DFT results

According to rVV10, BiSe2 (space group P-1) (at 3 GPa) has a lattice constant a of 4.061 Å, a lattice constant b of 5.719 Å, a lattice constant c of 7.803 Å, a density of 7.309 g/cm³, a mean distance to the nearest neighbour of 2.653 Å and a shortest distance from Bi to its first shell of neighbours of 2.755 Å. According to DFT-r2SCAN, AuO (space group P2_1/c) (remark: doubtful) has a lattice constant a of 5.907 Å and a mean distance to the nearest neighbour of 2.018 Å. According to DFT-r2SCAN, SnRh (space group C2/m) has a lattice constant a of 9.612 Å, a lattice constant b of 3.367 Å, a lattice constant c of 4.410 Å, a density of 10.58 g/cm³, a mean distance to the nearest neighbour of 2.700 Å and a β of the conventional cell of 102.8 °. At the DFT-r2SCAN level, Pd7Pt (space group Cmmm) (-1.5% uniaxial strain along [001]) shows a lattice constant a of 5.558 Å, a lattice constant b of 11.14 Å, a lattice constant c of 3.871 Å, a density of 13.02 g/cm³, a mean distance to the nearest neighbour of 2.757 Å and a shortest distance from Pd to its first shell of neighbours of 2.755 Å.